Simulation summary

| crystal | space group | case | theory | remark | result |
|---|---|---|---|---|---|
| clean Al(111) | - | ordered monolayer of the phosphonic acid C12H27O3P (R-PO(OH)2 → RPO3* + H2, R = dodecyl), grafting density 3.63 molecules/nm², 1 per simulation cell | BEEF-vdW on rev-vdW-DF2 geometries | not checked against measurements; a thicker slab binds a little more weakly | reaction energy per molecule relative to the uncoated surface and gas-phase molecules (negative = favorable) -3.84 eV |
| InGaZnO₄ (IGZO) | P2/m | Al substitutional on Zn next to a Zn-site vacancy (AlZn–VZn), no cation disorder, net spin moment per supercell 1 μB in charge state +2 and 0 μB in charge state +1 | HSE06 | one charge is never the lowest (negative U) | configuration coordinate displacement ΔQ for the +2/+1 transition 3.11 amu^½ Å; largest atom displacement on changing charge state, +2/+1 0.27 Å |
| ferroelectric Pca2_1 ZrO₂(001) film sandwiched between Mo(110) electrodes under short-circuit conditions | - | 8 cation layers thick, bcc Mo strained to match the film, single domain with abrupt interfaces, polarization relative to cubic fluorite | r²SCAN+rVV10 | not checked against measurements | through-thickness electric field in the film (positive along P, negative against it) -0.2 MV/cm |
| monoclinic hafnium oxide | - | Ca substitutional on Hf next to a Ta substitutional on Hf (CaHf–TaHf), charge -2, spin 1/2, about C1 symmetry, nucleus: O with 1 Ta at 2.04 Å and 2 Hf at 2.06 to 2.12 Å, 2.04 Å from the atom with the most spin | HSE06 | - | ¹⁷O isotropic hyperfine coupling constant 3.57 MHz; anisotropic ¹⁷O hyperfine coupling constant b (A∥ = a + 2b) -3.41 MHz; net spin within the atom's Voronoi cell 0.038 electrons; N_p↑ − N_p↓ in the atom's PAW sphere 0.004 electrons |
| bare Cu(111) | - | reaction Si2H6 → SiH3* + SiH3* (dissociative adsorption), 0.88 nm² cell | r²SCAN+rVV10 | - | ΔZPE_ads before reaction -0.04 eV; change in the product's energy relative to the separated reactants on including ZPE -0.07 eV |
| clean GaN(10-10) | - | As atom (bonded to 3 H, and to Ga of the surface) of intact adsorbed AsH3, coverage 1.01 × 10¹⁴ cm⁻² | HSE06 ΔSCF on r²SCAN+rVV10 geometries | not checked against measurements | XPS chemical shift of As 3d5/2 vs. As bonded to 3 H in AsH₃(g) -0.34 eV |
| aqueous TiF₃-OTi(OH)₃ + HF + H₃O⁺ reaction (Ti–O cleavage, TiO₂ cluster model) | - | pathway with the new ligand coordinating to the metal first, 3 additional explicit waters, preformed etchant complex at 1 mol/L | ωB97M-V/C-PCM//B3LYP-D4 | this method missed its lab check; includes the metal's uptake of water; the metal may hold too few waters; forms with a further bridge, which can be much lower, were left out | ΔG(separated reactants → reactant complex) at 25 °C -80.2 kJ mol⁻¹; Gibbs energy with respect to the infinitely separated reactants of the intermediate with the bond intact and a new group other than water coordinated to the metal at 25 °C -101.0 kJ mol⁻¹; ΔG(separated reactants → product complex) at 25 °C -92.9 kJ mol⁻¹ |
| amorphous gallium zinc oxide with an atomic Ga:Zn ratio of 5:1 | - | Ga atom (bonded to 4 O; 3.73 Å from the defect) at an O vacancy (charge 0; the missing O was bonded to 3 Ga; nearest metals Ga at 1.6 Å, Ga at 1.6 Å, Ga at 2.9 Å, Zn at 3.7 Å and Ga at 3.7 Å) | HSE06 on r²SCAN geometries | such values missed their lab check; a learned potential made the glass | nuclear quadrupole coupling constant C_Q of ⁷¹Ga 11.0 MHz |
| the aqueous oxidation of the Si-Sn bond of SiH2(OH)-SnH3 (a cluster model of SiGeSn) by H2O2 | - | 3 further explicit waters, etchant at 1 mol/L, multistep oxidation | DLPNO-CCSD(T)/CBS//B3LYP-D4 plus ωB97M-V/SMD solvation | this method missed its lab check; the change with temperature is unreliable | log₁₀(k_TST/s⁻¹) per bond (80 °C, [etchant] = 1 M) -2.0 |
| the reaction H2O2* → 2 OH* on Mo(110) precovered with 10.7 O per nm² | - | 1.12 nm² cell | rev-vdW-DF2 | this method missed its lab check on clean surfaces' barriers; an adsorbed state may be short-lived; the layer has a lower arrangement that the search missed; no saddle, as the path falls straight to the products; the top lies below the separated reactants or products | forward barrier on the proposed reaction coordinate, measured from the adsorbed reactant -0.02 eV |
| one Re atom adsorbed on α-cristobalite SiO₂(101) with a surface F density of 4.9 nm⁻² | - | no chemical reaction with the support | r²SCAN+rVV10 | this method missed its lab check; rests on an intact structure that is metastable against reacting with the surface | energy gain on adsorption of an isolated atom, E(slab) + E(free atom) − E(adatom/slab) 0.18 eV |
| V_Al near the Al₂O₃/Al₀.₂₅Ga₀.₇₅N(0001) interface | - | 4.1 Å into Al₀.₂₅Ga₀.₇₅N from interface 2, N-polarity (000-1) face of Al₀.₂₅Ga₀.₇₅N touching Al₂O₃, 4 bonds to N | HSE06 | one site in one model; the defect moves or rebonds away from this site; not converged with the cell's size; this method missed its lab check; includes rebonding | position of the vertical +4 → +3 level above the top of the valence band of Al₀.₂₅Ga₀.₇₅N 1.08 eV; ionic relaxation energy in charge state +3 after a vertical transition from charge state +4 0.82 eV; position of the vertical +3 → +4 level above the top of the valence band of Al₀.₂₅Ga₀.₇₅N -0.62 eV; ionic relaxation energy in charge state +4 after a vertical transition from charge state +3 0.88 eV; configuration coordinate displacement ΔQ for the +4/+3 transition 15.4 amu^½ Å |
| SiH₃N(C(CH₃)(NCH(CH₃)₂))(CH(CH₃)₂)* → iPr-amd* + SiH₃* on Ni/Si-terminated NiSi(010) (axes b < a < c) | - | iPr-amd: N,N'-diisopropylacetamidinate | r²SCAN+rVV10//rev-vdW-DF2 | the same calculation in rev-vdW-DF2 missed its lab check; a lower, chelated state may have been missed; the surface itself rearranges; the barrier may be too low, as DFT didn't follow the whole path | E_TS − E_IS, with the adsorbed reactant as initial state 1.05 eV |
| Ru (ruthenium) | P6₃/mmc | substitutional-interstitial Mg-O pair (Mg on the Ru site), supercell of 96 sites, pair distance 3.91 Å, 1 shared host neighbour, O with 4 neighbouring Ru | r2SCAN | not checked against measurements; may not be converged with the k-mesh | E_bind (> 0 attractive, < 0 repulsive) 0.042 eV |
| gaseous GaMe2(OAc) | - | name: (acetato)dimethylgallium | CCSD(T)//ωB97X-D3(BJ) | not checked against measurements | vertical ionization energy 10.04 eV; adiabatic IP 9.04 eV |
| amorphous SiBCN containing 8 atomic percent hydrogen (modeled as Si₂₈B₂₄N₅₄C₈H₁₀) | - | reaction Si-N + HBr → Si-Br + H-N of one molecule with one Si-N bond, at one 1.77 Å bond picked for a low transition state and for a low product, with the attacked Si bonded to 3 N and 1 C, and the leaving N to 1 H, 1 B and 1 Si at angles of 108° and 146° to the bond, in the product | r²SCAN+rVV10 | the glass is a bond-switching model; other bonds change too; the molecule splits at another bond first | internuclear distance r between the attacked silicon and the leaving nitrogen 3.15 Å; Si···Br separation of the attacked centre and the guest molecule's Br 2.28 Å; Br(molecule)–H(transferred) distance 2.50 Å; distance between the leaving N and the transferred H 1.02 Å |